When NiCu (space group #141) (constrained to the AuCu lattice) is calculated with r²SCAN+rVV10, the net magnetic moment is 0.36 μB per atom.

When TiVMo2O6 (space group #146) is calculated with HSE06 (remark: doubtful), the net magnetic moment is 0.30 μB per atom.

When Ti3Co2Cu (space group #123) (ε_biax = -1.5% in the (001) plane) is calculated with r2SCAN, the net magnetic moment is 0.18 μB per atom.

When Fe8Co2GaSn (space group #139) is calculated with r2SCAN, the net magnetic moment is 2.06 μB per atom.

We ran LAK on MnTe (space group #119) and found that its net magnetic moment is 0.00 μB per atom.

When Ni8Ga (space group #139) is calculated with r2SCAN, the net magnetic moment is 0.47 μB per atom.

When double perovskite Ba2HoSbO6 is calculated with PBE0-1/3 (remark: not the ground state), the net magnetic moment is 0.40 μB per atom.

When Mn2VO4 (space group C2/m) (on the lattice of Zn2VO4) is calculated with r2SCAN, the net magnetic moment is 1.57 μB per atom.

When CoInO4 (space group #14) is calculated with rMS-RPBEl, the net magnetic moment is 0.33 μB per atom.

When unstrained Fe3Al (Fm-3m) is measured, the saturation moment per atom is 1.3 μB. When Fe3Al (space group Fm-3m) (+3.6% biaxial strain in the (111) plane, other dimensions held) is calculated with PBEsol, the net magnetic moment is 1.52 μB per atom.

We ran rVV10 on VSnS2Se2 (space group #164) ((0001) plane strained biaxially by +2%, remaining dimensions unchanged) and found that its net magnetic moment is 0.17 μB per atom.

We ran PBEsol+SOC on Co2IrSi3 (space group #123) (constrained to the Ru2IrSi3 lattice) and found that its net magnetic moment is 0.20 μB per atom.

When FeCo2PtB2 (space group Fmm2) is calculated with HSE06, the net magnetic moment is 1.02 μB per atom.

When CoCu2In2 (space group #156) (pressurized to 16 GPa) is calculated with mBEEF, the net magnetic moment is 0.27 μB per atom.

When Pd5Mn (space group #65) is calculated with LDA, the net magnetic moment is 0.77 μB per atom.

When Y2Co2Cu (space group Immm) is calculated with HSE06 (remark: doubtful: the cell isn't fully relaxed), the net magnetic moment is 0.48 μB per atom.